First-principles data

cubic dysprosia, Cd_Dy center, 8a site, CN = 6 (O), d_avg = 2.28 Å | r2SCAN (remark: this charge state isn't settled) | nearest-neighbour distance dNN of Cd (neighbour: O), charge +1: 2.27 Å | Cd off-site displacement, q = +1: 0.00 Å
alpha-TeO2 (P41212), Cd on Te's site | HSE06 (remark: this charge state isn't settled) | nearest-neighbour distance dNN of Cd (neighbour: O), charge 0: 2.14 Å | Cd off-site displacement, q = 0: 0.11 Å | nearest-neighbour distance dNN of Cd (neighbour: O), charge -2: 2.17 Å | Cd off-site displacement, q = -2: 0.03 Å
alpha-quartz germania (P3_121, trigonal), Cd_Ge center | HSE06 | nearest-neighbour distance dNN of Cd (neighbour: O), charge +4: 2.16 Å | Cd off-site displacement, q = +4: 2.36 Å | nearest-neighbour distance dNN of Cd (neighbour: O), charge +3: 2.02 Å | Cd off-site displacement, q = +3: 2.18 Å | nearest-neighbour distance dNN of Cd (neighbour: O), charge +2: 2.00 Å | Cd off-site displacement, q = +2: 2.04 Å